Computed values

Q: What does r2SCAN+rVV10 give for Pb2InI5 in I4/mcm, tetragonal?
A: The elastic constant (C11) is 35.9 GPa, the elastic constant (C12) is 18.0 GPa, the elastic constant (C13) is 12.9 GPa, the elastic constant (C33) is 30.1 GPa, the elastic constant (C44) is 8.4 GPa and the elastic constant (C66) is 17.2 GPa.